Calculated properties

SevenNet-l3i5 (machine-learned potential) predicts that SrCuF4 [I4/mcm] has a frequency of the highest optical mode at Γ in the computed cell of 468.7 cm-1.
HSE predicts that HgBe2ZnS2Se2 [Cmm2] has a frequency of the highest optical mode at Γ in the computed cell of 521.6 cm-1 and a ΔE_mix vs. Cmm2 HgZn3S2Se2 and Cmm2 HgBe3S2Se2 of 2.868 meV/atom.
r²SCAN gives ordered Sn0.375Ge0.25Si0.375 [Cm] a frequency of the highest optical mode at Γ in the computed cell of 379.5 cm-1 and a ΔE_mix vs. Cm Ge5Si3 and Cm Sn5Si3 of 30.07 meV/atom.
SevenNet-0 (machine-learned potential) predicts that Fe3Ni3SbAs2 [P-62m] (remark: not the ground state) has a frequency of the highest optical mode at Γ in the computed cell of 271.4 cm-1.
HSE gives TaNbCo2Ge2 [P-4m2] a frequency of the highest optical mode at Γ in the computed cell of 320.9 cm-1.
SevenNet-l3i5 (machine-learned potential) predicts that Fe4PdPt3 [C222] has a frequency of the highest optical mode at Γ in the computed cell of 227.6 cm-1 and a ΔE_mix vs. I41/amd FePt and I41/amd FePd of -5.300 meV/atom.
r²SCAN gives ordered CdSe0.5S0.5 [P-4m2] a frequency of the highest optical mode at Γ in the computed cell of 270.1 cm-1 and a ΔE_mix vs. F-43m CdS and F-43m CdSe of 5.674 meV/atom.
PET-OMat-S+D3(BJ) (machine-learned potential) gives ordered SiTe0.5S1.5 [Cm] a frequency of the highest optical mode at Γ in the computed cell of 575.4 cm-1.
r²SCAN gives La2SnPbO2 [P4mm] a frequency of the highest optical mode at Γ in the computed cell of 506.3 cm-1 and a ΔE_mix vs. P4/nmm LaSnO and P4/nmm LaPbO of 3.068 meV/atom.
HSE predicts that InGa3PSbAs2 [Pmm2] has a frequency of the highest optical mode at Γ in the computed cell of 354.5 cm-1 and a ΔE_mix vs. Pmm2 InGa3PAs3 and Pmm2 InGa3PSb3 of 3.173 meV/atom.
r²SCAN gives WCo3 [I4/mmm] (remark: doubtful) a frequency of the highest optical mode at Γ in the computed cell of 283.5 cm-1.
DFT-LDA predicts that BrCl [Cm] has a frequency of the highest optical mode at Γ in the computed cell of 317.8 cm-1.
HSE12s gives RbK3Cu4O4 [Imm2] a frequency of the highest optical mode at Γ in the computed cell of 632.9 cm-1 and a ΔE_mix vs. Cmcm KCuO and Cmcm RbCuO of 4.026 meV/atom.
DFT-LDA predicts that TlInPBi [Cc] has a frequency of the highest optical mode at Γ in the computed cell of 308.8 cm-1.
GGA-PBEsol gives Ca2MgTe3 [Immm] a frequency of the highest optical mode at Γ in the computed cell of 239.6 cm-1.
HSE06+D3 predicts that Te4AsP3I4 [P3m1] has a frequency of the highest optical mode at Γ in the computed cell of 308.6 cm-1 and a ΔE_mix vs. P3m1 TeAsI and P3m1 TePI of -0.94 meV/atom.
MACE-MPA-0 (machine-learned potential) predicts that CrWCu2Al2 [P4mm] has a frequency of the highest optical mode at Γ in the computed cell of 293.6 cm-1 and a ΔE_mix vs. P4/nmm CrCuAl and P4/nmm WCuAl of 3.104 meV/atom.
HSE gives HfRuFeSi [Imm2] a frequency of the highest optical mode at Γ in the computed cell of 331.4 cm-1.
GGA-PBEsol predicts that SrCu2O2 [I41/amd] has a frequency of the highest optical mode at Γ in the computed cell of 611.8 cm-1.
GGA-PBEsol gives Cs4AuCl3 [Pm-3m] a frequency of the highest optical mode at Γ in the computed cell of 102.5 cm-1, a Poisson's ratio (Hill) of 0.298, a polycrystalline longitudinal sound velocity of 2.304 km s⁻¹, a vt (polycrystal) of 1.236 km s⁻¹ and a θD from the mean sound velocity of 118.3 K.
r²SCAN gives AcCuF6 [C2/m] (pressure: 5 GPa) a frequency of the highest optical mode at Γ in the computed cell of 607.7 cm-1 and a maximum atom-resolved spin moment of 1.233 Bohr magnetons.
HSE06+D3 predicts that Ga4TeSeS2 [Cm] has a frequency of the highest optical mode at Γ in the computed cell of 343.3 cm-1 and a ΔE_mix vs. C2/m Ga2SeS and C2/m Ga2TeS of 8.267 meV/atom.
PET-OMat-S (machine-learned potential) gives CdB2C2 [Pnnm] a frequency of the highest optical mode at Γ in the computed cell of 1112 cm-1.
GGA-PBEsol predicts that GdRbS2 [R-3m] has a frequency of the highest optical mode at Γ in the computed cell of 260.7 cm-1 and a maximum atom-resolved spin moment of 6.928 Bohr magnetons.